In1 La4 Rb1 Te4 (space group P2/m) by DFT-PBEsol → G-modulus 19 GPa, tensile modulus 48 GPa
F5 K1 Si1 (space group R3m) by DFT-r2SCAN → G-modulus 4 GPa, tensile modulus 10 GPa
ThMo6Se3S5 (space group R3) by r²SCAN+rVV10 → G-modulus 52 GPa, tensile modulus 134 GPa
Nb1 Os1 (space group P4/mmm) by DFT-r2SCAN → G-modulus 82 GPa, tensile modulus 224 GPa